Computed values

1. baddeleyite-type hafnium(IV) oxide, (Ba_Hf–F_O) defect complex, on the O site with 3 Hf neighbours at a mean 2.08 Å, net spin 1 μB at charge +2 and 0 μB at charge +1: HISS (remark: the host also self-traps holes; such barriers missed their lab check, and real ones can be far lower) classical capture barrier from the configuration-coordinate curves (hole capture at charge +1) 0.03 eV, Marcus capture barrier (hole capture at charge +1) 0.04 eV